| Crystal | Symmetry | Method | Result |
|---|---|---|---|
| orthorhombic B3W3Zr2 | Cmcm | DFT (r2SCAN) | magnetization M 0.00 μB per atom |
| monoclinic AgAs5Si3 | C2/m | r²SCAN+rVV10 | D_calc 4.54 g/cm^3; decomposition energy ΔE_d (compound minus competing phases) 34 meV/atom; cohesion energy 3.72 eV atom⁻¹ |